Simulation summary

1. low-density amorphous InGaZnO4 (4.75 g/cm³), O atom (bonded to 2 In and 2 Zn; 3.22 Å from the defect) at an O vacancy holding two H (charge 0; as two H on metals; the missing O was bonded to 2 In, 1 Ga and 1 Zn; nearest metals Zn at 2.0 Å, Ga at 2.4 Å, In at 2.5 Å, In at 2.5 Å and Ga at 3.3 Å): LAK on r²SCAN geometries (remark: such values missed their lab check; a learned potential made the glass) quadrupole coupling C_Q of ¹⁷O 2.28 MHz